Task: estimate the r²SCAN result for the (210) surface of orthorhombic Y$_2$TiO$_5$.
Answer: surface energy 0.9 J/m2